Computed values

compound  symmetry  case  method  remark  result
(0001) plane of low quartz (α-SiO2) with a silanol number of 9.7 OH/nm² (all geminal)  -  ordered monolayer of the aminosilane C6H17NSi (O-H* + R-SiMe2(NMe2) → O-SiMe2R* + HNMe2, R = ethyl), molecules packed at 3.25 per nm², 2 to a cell  r2SCAN+rVV10 on rev-vdW-DF2 geometries  this kind of calculation missed its lab check; such changes were mostly too negative  coating-induced vacuum level shift without band bending -1.25 eV
Sn-doped monoclinic ZrO2 (P21/c) with 25% of cation sites substituted  -  0 GPa, Zr24Sn8O64 quasirandom supercell, single configuration  DFT (PBEsol)  not checked against measurements  E − E_Pca2_1 -38.0 meV per formula unit
aqueous C10H12N2O8⁴⁻  -  singlet; ligand, in any protonation state: ethylenediaminetetraacetate  ωB97M-V/SMD//B3LYP-D4 with no outer waters  -  most negative donor-atom IAO charge -0.80 e
GaInO4Zn  P2/m  substitutional Ag on the Ga site (AgGa), Ga and Zn ordered in rows, charge -1, spin 1/2, about Cs symmetry, nucleus: Ag with 5 O at 2.09 to 2.23 Å, part of the defect and with the most spin  HSE06 hybrid DFT  transition-metal guests' couplings missed their lab check; the orbital term is left out, and may be large  isotropic component of the silver-107 hyperfine tensor 88.2 MHz; b(¹⁰⁷Ag) (A∥ = a + 2b) -36.2 MHz